HSE06@PBE run on trigonal gallium aluminum phosphide Ga2AlP3 (P3m1), -2.4% uniaxial strain parallel to [1-100] finished: calculated band gap E_g = 1.98 eV
optB88-vdW run on trigonal HfNbSi2C4 (P3m1), +1.5% strain along [0001], no Poisson relaxation finished: electronic density of states near the Fermi level (within about 0.4 eV) = 0.277 states/eV per atom, energy relative to the unstrained structure = 2.849 meV/atom, axial stress under uniaxial loading (tensile positive) = 4.594 GPa
PBE+U run on orthorhombic Eu3Ag8Sn3 intermetallic (Pnnm) finished: lattice parameter a = 9.816 angstrom, lattice parameter b = 14.31 angstrom, cell length c = 4.796 angstrom
BLYP run on orthorhombic perovskite potassium metaniobate, input structure: Amm2 (No. 38) (remark: doubtful: it includes the strain energy of another functional's geometry) finished: total-energy difference E − E_P4mm = -2.04 meV/atom
GGA-PBE run on hexagonal TaNb2Mn3Co6 intermetallic (P63mc) finished: net magnetic moment μ = 0.49 μB/atom
PBEsol+D3 run on monoclinic Ga2PAs (Cm), +3% uniaxial strain parallel to [100] finished: energy relative to the unstrained structure = 6.944 meV/atom, axial stress under uniaxial loading (tensile positive) = 3.498 GPa
LAK run on rhombohedral scandium indium hafnium nitride Sc2InHf2N5 (R-3m) finished: calculated band gap E_g = 0.49 eV
SevenNet-l3i5 (machine-learned potential) run on tetragonal Hg4S3Te (I-42m), atomic ordering with Fmm2 symmetry finished: maximum zone-centre phonon frequency ω_max of the modelled cell = 243.8 cm⁻¹, ΔE vs. P-4m2 order = 2.407 meV/atom